First-principles data

PBE+D3(BJ) predicts that TaInAs2Cl2 in Pm (+1.6% biaxial strain in the (001) plane) has a lattice parameter a of 6.095 Å, a lattice parameter b of 3.675 Å, a c lattice constant of 7.065 Å, a ρ of 5.437 g/cm³, a mean NN distance of 2.550 Å and a minimum distance from As to its nearest neighbors of 2.470 Å.
PBE gives HgInAsS3 in Cc (+1.5% biaxial strain in the (001) plane) a lattice parameter a of 7.162 Å, a lattice parameter b of 11.91 Å, a c lattice constant of 8.105 Å, a ρ of 5.035 g/cm³, a mean NN distance of 2.436 Å and a minimum distance from As to its nearest neighbors of 2.265 Å.
PBEsol gives Na2Mg3P2S in P4/mmm (-1.6% biaxial strain in the (001) plane) a lattice parameter a of 3.785 Å, a c lattice constant of 10.20 Å, a ρ of 2.418 g/cm³, a mean NN distance of 2.592 Å, a minimum distance from Na to its nearest neighbors of 2.677 Å and a maximum first-shell bond length around sodium of 3.280 Å.
PBE predicts that Fe10Mo2Sm in Immm has a lattice parameter a of 4.717 Å, a lattice parameter b of 8.562 Å and a c lattice constant of 8.626 Å.